Simulation summary

Task: estimate the ωB97X-D3(BJ) result for the gas-phase protolysis Rh(hfac)(CO)2 + CH3CH(CH3)OH → Rh(CH3CH(CH3)O)(CO)2 + Hhfac (Hhfac: hexafluoroacetylacetone (enol), hfac: hexafluoroacetylacetonate).
Answer: Rh-O distance (new bond, first product) 1.98 angstrom, Mayer bond order (MBO) of the newly formed Rh–O bond in the first product 0.57, charge on Rh in the first product from Hirshfeld population analysis 0.20 e, H-O bond length in the second product (bond formed by the reaction) 0.99 angstrom and Mayer bond order of the new H-O bond in the second product 0.88